Calculations on thortveitite-type Sc2Si2O7(110) with band alignment (HSE06, as a correction to r²SCAN) yield a HSE06 conduction band offset relative to GaN of 0.89 eV, a valence-band discontinuity ΔEv seen by holes from GaN (HSE06 hybrid functional) of 2.30 eV and a HSE06 limiting barrier height from GaN at the most stable surface of 0.89 eV.
Calculations on the (100) surface of zircon-type LuVO4 (I41/amd) with band alignment (HSE06, as a correction to r²SCAN) yield a HSE06 conduction band offset relative to GaN of -1.05 eV, a valence-band discontinuity ΔEv seen by holes from GaN (HSE06 hybrid functional) of 2.44 eV and a HSE06 limiting barrier height from GaN at the most stable surface of -1.05 eV.
With band alignment (HSE06, as a correction to r²SCAN), we obtain for the (001) surface of Sr2P2O7 (P-1) (against: GaN) (remark: from the mean of two faces 0.4 eV apart) a HSE06 conduction band offset relative to GaN of 3.15 eV, a valence-band discontinuity ΔEv seen by holes from GaN (HSE06 hybrid functional) of 0.67 eV and a HSE06 limiting barrier height from GaN at the most stable surface of 0.67 eV.
With band alignment (HSE06, as a correction to r²SCAN), we obtain for Ca2MoO4(001) (Pbca) a HSE06 conduction band offset relative to GaN of 2.11 eV, a valence-band discontinuity ΔEv seen by holes from GaN (HSE06 hybrid functional) of -3.58 eV and a HSE06 limiting barrier height from GaN at the most stable surface of -3.58 eV.
Calculations on the (10-1) surface of LaB3O6 (C2/c) with band alignment (HSE06, as a correction to r²SCAN) yield a HSE06 conduction band offset relative to GaN of 2.80 eV, a valence-band discontinuity ΔEv seen by holes from GaN (HSE06 hybrid functional) of 1.34 eV and a HSE06 limiting barrier height from GaN at the most stable surface of 1.34 eV.
With band alignment (HSE06, as a correction to r²SCAN), we obtain for inverse spinel MgIn2O4(110) (Imma) a HSE06 conduction band offset relative to GaN of -0.71 eV, a valence-band discontinuity ΔEv seen by holes from GaN (HSE06 hybrid functional) of 0.48 eV and a HSE06 limiting barrier height from GaN at the most stable surface of -0.71 eV.
With band alignment (HSE06, as a correction to r²SCAN), we obtain for Bi2Si3O9(10-10) (P63/m) (against: GaN) a HSE06 conduction band offset relative to GaN of 0.00 eV, a valence-band discontinuity ΔEv seen by holes from GaN (HSE06 hybrid functional) of 2.07 eV and a minimum band offset relative to GaN (HSE06) of 0.00 eV.
With band alignment (HSE06, as a correction to r²SCAN), we obtain for SrV2O6(001) (Pnma) a HSE06 conduction band offset relative to GaN of -0.56 eV, a valence-band discontinuity ΔEv seen by holes from GaN (HSE06 hybrid functional) of 1.86 eV and a HSE06 limiting barrier height from GaN at the most stable surface of -0.56 eV.